{"compound": "CuPt2Te4", "space_group": "Cmmm", "method": "r2SCAN+rVV10", "DOS at the Fermi level (SOC included) [per eV per atom]": 0.32}
{"compound": "Au2La2Sc", "space_group": "P4/mbm", "method": "r2SCAN meta-GGA", "shear modulus G [GPa]": 15.2, "Young's modulus [GPa]": 42.5, "Poisson's ratio (μ)": 0.40, "ρ_calc [g/cc]": 8.82, "bulk modulus (K) [GPa]": 68.2, "universal elastic anisotropy index": 1.9}
{"compound": "C22H30N12O8Zn", "space_group": "P-1", "method": "r2SCAN+rVV10", "computed energy band gap [eV]": 3.6}
{"compound": "Au5Sb", "space_group": "C2/m", "method": "r2SCAN meta-GGA", "optical dielectric constant (real part, 633 nm)": -14, "imaginary part of the dielectric constant at a wavelength of 633 nm": 21}
{"compound": "C12H12Br2N8", "space_group": "C2/c", "method": "r2SCAN+rVV10", "energy spacing of the two uppermost valence bands [eV]": 0.42}
{"compound": "PbMgCdF6", "space_group": "P-31c", "method": "r2SCAN shifted to the HSE06 gap", "real part of the refractive index at 589 nm with the electric field perpendicular to c": 1.60, "n_c(589 nm)": 1.59}
{"compound": "Cr2LuO8Y", "space_group": "F222", "method": "r2SCAN+U", "density-of-states mass of conduction electrons [m₀]": 5.4, "N_C (300 K) [cm^-3]": 3.1e+20, "energy offset of the next same-spin conduction band [eV]": 0.28, "energy separation to the opposite-spin conduction band minimum [eV]": 0.66, "effective mass of a hole (m*_h) [m₀]": 4.8, "density of states effective mass of holes [m₀]": 5.8}
{"compound": "TiFe5Al4", "space_group": "P4/mmm", "method": "r2SCAN meta-GGA", "closest Fe–Al contact distance [Å]": 2.47, "closest Ti–Fe contact distance [Å]": 2.51}
{"compound": "VMnGe", "space_group": "Pnma", "method": "r2SCAN meta-GGA", "saturation magnetisation μ_0M_s [T]": 0.55, "spin polarization at E_F [%]": -67}
{"compound": "GaSeZr", "space_group": "P4/nmm", "method": "r2SCAN meta-GGA", "B_0 [GPa]": 107}
{"compound": "Ir5Rh4", "space_group": "I4/mmm", "method": "r2SCAN meta-GGA", "bare intraband plasma frequency ħω_p [eV]": 7.70, "minimum Drude plasma frequency over polarization directions [eV]": 7.55, "−Re(ε)/Im(ε) at a wavelength of 633 nm": 0.76, "solar absorptance α_s (opaque) [%]": 18, "luminous transmittance of a 10 nm thick film [%]": 8, "bandwidth of hyperbolic dispersion [eV]": 0.00}
{"compound": "AlCuGa", "space_group": "P4/nmm", "method": "r2SCAN meta-GGA", "bandwidth of hyperbolic dispersion [eV]": 0.00, "average interband ε₂ between 800 and 2500 nm": 23}